Computed values

Q: What does r2SCAN give for a neutral missing N atom in cubic Ti₃AuN (Pm-3m) (35-atom cell)?
A: The mean outward displacement of first-shell atoms from the defect site is -0.026 Å and the maximum atomic displacement in the host lattice is 0.032 Å.

Q: What does r2SCAN give for a neutral missing O atom in hexagonal KMnCO₃F (P-6c2) (42-atom cell) (remark: not the ground state)?
A: The mean outward displacement of first-shell atoms from the defect site is -0.360 Å and the maximum atomic displacement in the host lattice is 0.761 Å.

Task: estimate the r2SCAN result for a neutral missing Zr atom (site 2 of 5) in tetragonal Zr₁₂In₃Ga (P4/mmm) (32-atom cell).
Answer: mean outward displacement of first-shell atoms from the defect site -0.106 Å and maximum atomic displacement in the host lattice 0.198 Å

Task: estimate the r2SCAN result for a neutral missing La atom in orthorhombic CaLaAgSi₃ (Fmmm) (24-atom cell).
Answer: mean outward displacement of first-shell atoms from the defect site -0.012 Å and maximum atomic displacement in the host lattice 0.068 Å

Q: What does r2SCAN give for neutral Pd on the Fe site (site 1 of 4) in cubic Fe₁₅Pd (Pm-3m) (32-atom cell)?
A: The mean outward displacement of first-shell atoms from the defect site is 0.054 Å and the maximum atomic displacement in the host lattice is 0.054 Å.

Q: What does PBEsol give for a neutral Co vacancy in TiCoPtGa (R3m) (32-atom cell)?
A: The mean outward displacement of first-shell atoms from the defect site is -0.028 Å and the maximum atomic displacement in the host lattice is 0.040 Å.

Q: What does r2SCAN give for a neutral missing Ga atom in tetragonal Pd₄CuGaAs (P4/mmm) (28-atom cell)?
A: The mean outward displacement of first-shell atoms from the defect site is -0.023 Å and the maximum atomic displacement in the host lattice is 0.056 Å.

Task: estimate the r2SCAN result for a neutral missing vanadium atom (next to 2 Rh and 6 V) in tetragonal V₈Rh (I4/mmm) (27-atom cell).
Answer: mean outward displacement of first-shell atoms from the defect site -0.069 Å and maximum atomic displacement in the host lattice 0.124 Å

Task: estimate the r2SCAN result for neutral Ni on the Pd site (next to 4 Ni and 8 Pd) in tetragonal Pd₃Ni (P4/mmm) (32-atom cell).
Answer: mean outward displacement of first-shell atoms from the defect site -0.041 Å and maximum atomic displacement in the host lattice 0.059 Å

Task: estimate the r2SCAN result for neutral Rh on the Sb site (4-fold site) in tetragonal Sr₂Rh₄GeSb₃ (P-4m2) (30-atom cell).
Answer: mean outward displacement of first-shell atoms from the defect site -0.052 Å and maximum atomic displacement in the host lattice 0.176 Å

Task: estimate the HSE06 result for a neutral missing N atom (site 1 of 3) in rhombohedral Ga₄Al₂N₅P (R3) (24-atom cell).
Answer: mean outward displacement of first-shell atoms from the defect site 0.023 Å and maximum atomic displacement in the host lattice 0.277 Å

Q: What does HSE06 give for a neutral missing Mn atom in tetragonal Rb₃MnH₅ (I4/mcm) (36-atom cell) (remark: not the ground state; doubtful: the cell, or its vacuum, may be too small for this result)?
A: The mean outward displacement of first-shell atoms from the defect site is 0.798 Å and the maximum atomic displacement in the host lattice is 2.421 Å.

Q: What does r2SCAN give for neutral In on the Al site (site 1 of 4) in monoclinic InAl₂Sb₃ (Pm) (48-atom cell)?
A: The mean outward displacement of first-shell atoms from the defect site is 0.124 Å and the maximum atomic displacement in the host lattice is 0.129 Å.

Task: estimate the r2SCAN result for a neutral Ga-on-P antisite (site 2 of 3) in Ga4P3Sb (R3m) (32-atom cell).
Answer: mean outward displacement of first-shell atoms from the defect site 0.025 Å and maximum atomic displacement in the host lattice 0.041 Å

Q: What does PBEsol give for a neutral Sn vacancy (13-fold site) in AgSn5 (Fmmm) (24-atom cell)?
A: The mean outward displacement of first-shell atoms from the defect site is -0.060 Å and the maximum atomic displacement in the host lattice is 0.270 Å.

Q: What does r2SCAN give for a neutral missing Ag atom in tetragonal Mg₃La₄Ag (P4/mmm) (32-atom cell)?
A: The mean outward displacement of first-shell atoms from the defect site is -0.036 Å and the maximum atomic displacement in the host lattice is 0.097 Å.